First-principles data

[PBEsol0] PbMn2I6 [C2/m]: calculated band gap = 3.9 eV
[HSE06] BaYAgSTeSe [Cmc2_1, #36]: calculated band gap = 1.7 eV
[rSCAN] MgHg2Se3 [P6_3mc, #186]: calculated band gap = 0.2 eV
[HSE06] MoIr2Al [P4/mmm, #123], in the MoNi2Al lattice: calculated band gap = 0.0 eV
[HSE12s] NbMn4Pb [F-43m, #216]: calculated band gap = 0.0 eV
[DD-PBE0] Mg2Hg2S3Se [P3m1, #156], in the Mg2Cd2S3Se lattice: calculated band gap = 1.3 eV
[AM05] ScPtLi2 [P4/mmm, #123], pressurized to 10 GPa: calculated band gap = 0.0 eV
[HSE06] Sc4NbTe4 [C2/m, #12]: calculated band gap = 0.0 eV
[WC] Ga2Al2N3As [P3m1, #156]: calculated band gap = 0.0 eV
[BLYP] ordered Cs0.5Rb0.5Br [P4/mmm, #123], in the CsRbCl2 lattice: calculated band gap = 4.9 eV
[optB88-vdW] BaSrCu2As2 [P-3m1]: calculated band gap = 0.0 eV
[LDA] cubic perovskite strontium titanate, sheared by +3.38% between the [110] and [001] axes: calculated band gap = 1.7 eV [measured: unstrained SrTiO3 (perovskite, Pm-3m): band gap = 3.3 eV]
[r2SCAN+rVV10] VN2S6 [R3]: calculated band gap = 0.0 eV
[LDA] SiC [P42/mnm], -3% uniaxial strain along [100], other dimensions held: calculated band gap = 1.9 eV [measured: unstrained SiC (4H, P63mc): band gap = 3.26 eV (below 5 K)]
[HSEsol] TaHfMoRh [P4mm]: calculated band gap = 0.0 eV
[r2SCAN] BaSi4O9 [C2, #5], in the PbSi4O9 lattice: calculated band gap = 5.4 eV
[HSE06] Ti4C2SSe [P-6m2]: calculated band gap = 0.0 eV
[HISS+SOC] BeGaAlTe4 [I-4, #82], +0.8% biaxial strain parallel to (001): calculated band gap = 1.7 eV
[HISS] Y10PN [P2/m, #10], +3% biaxial strain parallel to (001): calculated band gap = 0.0 eV
[r2SCANh] ilmenite magnesium titanate: calculated band gap = 5.0 eV [measured: band gap = 3.7 eV (geikielite)]
[HSE06] Ga2AlP2As [P-3m1, #164], pressurized to 3 GPa: calculated band gap = 0.0 eV
[PBEsol+DMFT] Pd5Sn [R32, #155]: calculated band gap = 0.0 eV
[PBEsol+DMFT] ZrPdGe2 [P4/nmm, #129]: calculated band gap = 0.0 eV
[HSE06] Zr2Pt2AlSb [I-42d], on the lattice of Zr2Ni2AlSb: calculated band gap = 1.7 eV
[r2SCAN] NaLi2ScP2 [P-3m1, #164]: calculated band gap = 0.6 eV
[HSE03] Ga3Ge [Fm-3m]: calculated band gap = 0.0 eV
[revPBE0] gallium monoxide (GaO) [Imm2, #44], uniaxial strain ∥ [010]: +0.5%: calculated band gap = 3.6 eV
[DD-r2SCANH] GaAl4N5 [I4/m], at 8 GPa: calculated band gap = 5.8 eV
[HISS+SOC] In2Ga2P3As [Cmm2], on the lattice of In2Ga2P3Sb: calculated band gap = 1.4 eV
[HSE06] W2Mo4Co3Ru [Amm2, #38]: calculated band gap = 0.0 eV
[DD-RSH-CAM] Ba2HfPdO6 [Fm-3m, #225]: calculated band gap = 3.6 eV
[AM05] W2Ni [Cmmm, #65], in the W2Mo lattice: calculated band gap = 0.0 eV